With r²SCAN+rVV10, we obtain for the Ir(111) surface carrying 11.8 adsorbed hydrogen atoms per nm², with no termination before adsorption (0.76 nm² cell) (remark: from a provisional projection) an average ICOHP of the H-Ir bonds for added H coordinated to 1 Ir of -3.71 eV and a mean ICOBI per H–Ir bond, added H with 1 Ir neighbours of 0.62.